Simulation summary

When an In atom (with a share of the trapped electrons; neighbours O at 2.15, 2.23, 2.24, 2.36 and 2.36 Å; nearest metal In at 2.85 Å; 3.03 Å from the defect) at interstitial H (charge -1; as a hydroxyl; nearest metals In at 2.2 Å, In at 2.4 Å, In at 2.5 Å, In at 3.0 Å and In at 3.4 Å) in a-In2O3 is calculated with DFT-r2SCAN (remark: not checked against measurements; a learned potential made the glass; it may ionize in a larger cell; metals trap two of the electrons, and in HSE06 such forms are almost never as stable as charge +1; without the cell's charged background, about 0.2 eV higher per unit of positive charge; with the core hole its sign may differ), the initial-state In 1s binding-energy shift (relative to its element's mean in the defect-free film) is 0.39 eV and the initial-state In 1s binding-energy shift (relative to the same atom without the defect) is 0.24 eV.